At the optB88-vdW//r2SCAN+rVV10 level, the reaction HfI4 → HfI3* + I* on bare Ru(0001) surface (1.01 nm² periodic slab model) (remark: r2SCAN+rVV10 missed its lab check on barriers; other bonds change too) shows an activation barrier (from the adsorbed state) of 0.04 eV and a transition-state energy (relative to the separated reactants) of -4.64 eV. At the r2SCAN + spin-orbit coupling level, tetragonal YC2 (space group I4/mmm) (remark: not checked against measurements) shows a squared Drude plasma energy (along a) of 41.0 eV² and a squared Drude plasma energy (along c) of 63.7 eV². According to PBEsol on rescaled r2SCAN geometries, a freestanding (001) thin film (t = 1.17 nm) of molybdenum disilicide (space group I4/mmm) (9 atomic planes, both sides ending in Si 1.29 Å above the adjacent Mo plane as cut, ordered O overlayer adsorbed on the upper side at 9.7 atoms nm⁻², current in the [010] direction at 300 K) (remark: not checked against measurements; partly reconstructed from the ideal cut) has a ballistic conductance per width (Fermi level shifted by -0.2 eV) of 4.90 G₀/nm, a ballistic conductance per width (Fermi level shifted by -0.1 eV) of 3.47 G₀/nm, a ballistic conductance per width (Fermi level shifted by +0.1 eV) of 5.14 G₀/nm and a ballistic conductance per width (Fermi level shifted by +0.2 eV) of 6.15 G₀/nm. At the GGA-PBEsol level, the tetragonal (P42/nmc) phase of Hf0.5Zr0.5O2 with cation-site La on 6.25% of cation sites and anion-site F on 3.12% of anion sites (fully relaxed Hf15Zr15La2O62F2 supercell, one special quasi-random structure) (remark: the same calculation in r2SCAN+rVV10 missed its lab check) shows a mean static permittivity (at fixed strain) of 57.1, a lowest principal static permittivity (at fixed strain) of 21.6, a middle principal static permittivity (at fixed strain) of 68.6 and a highest principal static permittivity (at fixed strain) of 81.1. At the ωB97X-D3(BJ) level, gaseous TeH(SiMe3) (name: hydrido(trimethylsilyl)tellurium) shows a Te-H distance (center to ligand) of 1.653 Å, a Te-Si distance of 2.486 Å and a H-Te-Si angle of 92 degrees. According to PBEsol (partly with r2SCAN force constants) + T-matrix and Boltzmann transport, Mn on C's site in 3C-SiC (space group F-43m) (charge +2, 3 unpaired electrons, Mn relaxed off the site, like an interstitial beside a vacancy, no free-carrier scattering, 1e20 defects/cm³) (remark: the same calculation in r2SCAN missed its lab check on dopants that give free carriers; the defect's scattering is probably a little low; leaves out scattering by the defect's spin or reorientation; may not be converged in the phonon mesh; from a small supercell, whose images affect the defect strongly) has a lattice thermal conductivity at 300 K (free paths limited by boundaries to 20 nm) of 24.9 W/(m K), a lattice thermal conductivity at 300 K (free paths limited by boundaries to 100 nm) of 46.3 W/(m K) and a lattice thermal conductivity at 300 K (free paths limited by boundaries to 1000 nm) of 69.7 W/(m K). At the a collision-limit estimate on CCSD(T)//PBE0-D3(BJ) level, the gas-phase reaction [GeH2]2 → 2 GeH2 (remark: not checked against measurements) shows a log10 of an upper bound on the high-pressure rate constant in s⁻¹ (200 °C) of -3.6, a log10 of an upper bound on the high-pressure rate constant in s⁻¹ (300 °C) of -0.1 and a log10 of an upper bound on the high-pressure rate constant in s⁻¹ (400 °C) of 2.4. At the harmonic transition-state theory on r2SCAN+rVV10//rev-vdW-DF2 level, the reaction Mo((CH3)3CN)2(N(CH3)2)2* → Mo((CH3)3CN)2(N(CH3)2)* + N(CH3)2* on Mo(110) precovered with 4.6 NH per nm² (periodic surface cell of 1.75 square nanometres) (remark: the same calculation in rev-vdW-DF2 missed its lab check on clean surfaces' barriers; may be too fast, as any rise to the separated fragments isn't counted) shows a log10 of the forward rate constant in s⁻¹ (200 °C) of 8.5, a log10 of the forward rate constant in s⁻¹ (300 °C) of 9.3, a log10 of the forward rate constant in s⁻¹ (400 °C) of 9.9 and a log10 of the reaction probability per collision from the gas (300 °C, if the layer doesn't block it) of 0.0. According to ωB97M-V//ωB97X-D3(BJ), the gas-phase dissociation InMe2I⁺ → InMeI + CH3⁺ (remark: not checked against measurements) has a dissociation energy at 0 K of 3.95 eV. According to r2SCAN+rVV10, t-ZrO2:Sc (P42/nmc) with 18.8% Sc on the cation sublattice and 4.69% charge-compensating V_O on the O sublattice (fully relaxed Zr26Sc6O61 supercell, one special quasi-random structure) (remark: not checked against measurements) has a mean optical permittivity of 4.98. At the DD-PBE0 level, amorphous indium gallium zinc oxide (In:Ga:Zn = 2:1:3 in atomic ratio) with interstitial hydrogen (electron chemical potential at the CBM, ½H2 as the reservoir) (remark: a learned potential made the glass; the activation energy is too high, to judge by measurements) shows a standard deviation over samples of the lowest formation energy plus long-range migration barrier (charge +1) of 0.11 eV. At the r2SCAN meta-GGA level, a B_i center in titanium trialuminide (space group I4/mmm) (B at its preferred site, with 5 Al and 1 Ti in its coordination shell) shows a shortest B-Al distance of 2.11 Å, a shortest B-Ti distance of 2.74 Å and a distance of B from the nearest ideal Al site of 1.46 Å. At the ωB97M-V/SMD//B3LYP-D4 level, the aqueous cleavage of the Si-N bond of Si(NH2)(OH)2-N(SiH3)2 (a cluster model of silicon nitride) by F⁻ (3 further explicit waters, etchant at 1 mol/L, associative path) (remark: this method missed its lab check) shows an electronic energy of the reactant complex relative to the separated reactants of -64.3 kJ/mol, an electronic energy of the first transition state relative to the separated reactants (Si-F forms) of -36.5 kJ/mol, an electronic energy of the intermediate relative to the separated reactants (adduct) of -58.2 kJ/mol, an electronic energy of the second transition state relative to the separated reactants (Si-N breaks) of -3.4 kJ/mol and an electronic energy of the product complex relative to the separated reactants of -79.7 kJ/mol. According to DFT-LDA, Be/Sn co-substituted wurtzite AlN with cation-site fractions of 12.5% Be and 12.5% Sn (0 GPa, Al36Be6Sn6N48 quasirandom supercell, single configuration, one polar domain) (remark: the same calculation in r2SCAN+rVV10 missed its lab check) has a piezoelectric constant d33 of 6.9 pm/V, a piezoelectric constant d31 of -2.9 pm/V, a piezoelectric constant d15 of -3.6 pm/V and a piezoelectric constant d33,f of a clamped film (along c) of 5.00 pm/V. At the HSE06 hybrid DFT level, a Ge vacancy near the interface of SiO2 on Si0.75Ge0.25(001) strained to Si (2.1 Å into the Si0.75Ge0.25 from interface 1, at a site bonded to 1 Ge + 3 Si) (remark: one site in one model; shallow levels aren't counted; the defect moves or rebonds away from this site; includes a wider rearrangement of the stack) shows a stable charge with the Fermi level at the VBM of Si0.75Ge0.25 of 0.00 e and a stable charge with the Fermi level at the CBM of Si0.75Ge0.25 of -2 e. According to ωB97X-D3(BJ), gaseous SbH2(NH2)⁺ (doublet, cation of: amidodihydridoantimony) has a Sb-H distance (center to ligand) of 1.682 Å, a Sb-N distance of 1.966 Å, a H-Sb-H angle of 107 degrees and a H-Sb-N angle of 101 degrees. According to RPBE, C grain-boundary diffusion in fcc Rh along the Σ5 (210)[001] symmetric tilt boundary (remark: the same calculation in r2SCAN missed its lab check) has a migration barrier of the interstitial C (along [001]) of 1.08 eV and a migration barrier of the interstitial C (along [1-20]) of 1.35 eV. At the unimolecular rate theory on r2SCAN-D4//PBE0-D3(BJ) level, gaseous RhO2 (partial pressure 10 Pa in 100 Pa of N2) (remark: the same calculation in ωB97M-V missed its lab check on main-group rates) shows a log10 of the total one-step unimolecular decomposition rate in s⁻¹ (100 °C) of -42.8, a log10 of the total one-step unimolecular decomposition rate in s⁻¹ (200 °C) of -31.8, a log10 of the total one-step unimolecular decomposition rate in s⁻¹ (300 °C) of -24.7 and a log10 of the total one-step unimolecular decomposition rate in s⁻¹ (400 °C) of -19.7. At the HSE06 on r2SCAN geometries level, an In atom (bonded to 5 O; 3.47 Å from the defect) at interstitial H (charge -1; as H on metal; nearest metals Ga at 1.6 Å, Ga at 2.1 Å, Zn at 3.3 Å, In at 3.3 Å and Ga at 3.3 Å) in amorphous InGaZnO4 (remark: such values missed their lab check, which had only other elements; a learned potential made the glass; usually not the lowest form at this charge; the sign means little, as η is near 1) shows a quadrupole coupling C_Q of ¹¹⁵In of -206 MHz. At the rev-vdW-DF2 level, solid Cu3(C5H7N2)3 (C5H7N2 has SMILES Cc1cc(C)[n-]n1) (molecular crystal, sp. gr. P-1, Z(primitive) = 2) shows a mean Cu-N bond length of 1.850 Å, a shortest intermolecular C-H contact of 2.63 Å, a shortest intermolecular N-H contact of 2.58 Å, a shortest intermolecular H-H contact of 2.19 Å and a shortest intermolecular Cu-Cu contact of 2.75 Å. At the LAK on r2SCAN geometries level, cubic In2O3 (Ia-3) doped with 1.9×10²¹ cm⁻³ Ga (6.25% of the In sites) (uncharged dopants in a regular array, each next to 6 oxygen atoms, r2SCAN lattice as before doping, point symmetry -3 at the dopant, SOC ignored) (remark: the same calculation in HSE06 missed its lab check; another form is close in energy, and other methods may prefer it) shows a theoretical change in the band gap on doping (between the host-like band edges) of -0.056 eV. At the r2SCAN meta-GGA level, interstitial F in YAl3N4 (space group Cm) (an ordered alloy) (remark: the guest may have taken a host atom's site) shows a Bader charge of the F atom (defect charge +2) of -0.92 e and a Bader charge of the F atom (defect charge +1) of -0.92 e. According to scalar-relativistic r2SCAN, the tungsten–bismuth neutral-atom pair in isolation (interaction energy as a fraction of the bare internuclear repulsion, lowest state identified) (remark: not checked against measurements) has a screening function (1 Å apart) of 0.00407 and a screening function (1.1 Å apart) of 0.00289. According to LDA on r2SCAN+rVV10 geometries, a free-standing (100) film of 8 cation layers cut from polar orthorhombic (Pca21) Hf0.5Zr0.5O2 (polar axis c, Hf and Zr in alternate planes, with 2 H2O taken up on each face per 26 Å² cell) (remark: not checked against measurements) has an energy relative to the bulk monoclinic (P21/c) phase and free H2O at 0 K of -51.7 meV per cation and an energy of the crystal that it was cut from relative to the bulk monoclinic (P21/c) phase of 43.3 meV per cation. According to r2SCAN+rVV10, the removal of one surface atom as SiF4(g) on SiO2(0001) (α-quartz, initially bare, Si-O-Si terminated) after O → 2 F substitution at 3.5 sites/nm² (in-plane supercell area: 1.44 nm2) (remark: not checked against measurements; a rebuilt layer, which a real surface needn't reach; an upper bound) has a removal energy (at the easiest site found, with any ligands taken from the surface) of 7.43 eV. According to r2SCAN+rVV10, HF adsorbed on fluorinated rutile TiO2(110) with 5.2 terminal and 5.2 bridging F per nm² (intact molecule, surface coverage 0.87 nm^-2) (remark: not checked against measurements; depends on the slab's thickness; the surface is metastable, as it has a lower form) has an adsorption energy (negative if bound) of -0.30 eV. According to rev-vdW-DF2, Mo((CH3)3CN)2(HN(CH3)2)(N(CH3)2)(NH) adsorbed on Mo/N-terminated β-Mo2N(001) (remark: this method missed its lab check) has a formation energy (against Mo(s), CH4(g), NH3(g) and H2(g)) of 5.36 eV. At the PBE0-D3(BJ)//ωB97X-D3(BJ) level, the gas-phase ion-pair formation e⁻ + GaCl2(NMe2) → GaCl(NMe2)⁺ + Cl⁻ + e⁻ (remark: not checked against measurements) shows a thermochemical threshold energy at 0 K of 8.02 eV. According to binary-encounter-Bethe (BEB) theory on Hartree-Fock orbitals with an ωB97M-V threshold, gaseous InFCl2 (name: dichlorofluoroindium) (remark: not checked against measurements) has a peak total electron-impact ionization cross section of 9.99 Å² and an electron energy at the peak of the ionization cross section of 84 eV. According to detailed balance with unit sticking on rev-vdW-DF2, SiCl3I on Co/Si-terminated CoSi(100) (remark: this method missed its lab check on binding energies) has a log10 of the desorption rate constant in s⁻¹ (200 °C) of 6.5, a log10 of the desorption rate constant in s⁻¹ (300 °C) of 8.2 and a log10 of the desorption rate constant in s⁻¹ (400 °C) of 9.4. According to B2GP-PLYP-D3(BJ)//ωB97X-D3(BJ), MoOCl2⁺ formation from gas-phase MoO2Cl2 (e⁻ + MoO2Cl2 → MoOCl2⁺ + O + 2e⁻) (remark: not checked against measurements) has a thermochemical threshold energy at 0 K of 15.42 eV. According to HSE06 hybrid DFT, amorphous indium gallium zinc oxide (In:Ga:Zn = 4:2:3 in atomic ratio) with interstitial hydrogen (N = 168 atoms, sample 1, EF − E_CBM = 0, with respect to ½H2) (remark: a learned potential made the glass; the activation energy is too high, to judge by measurements; the highest saddle's energy is only estimated) has a lowest formation energy plus long-range migration barrier (charge +1) of 0.34 eV.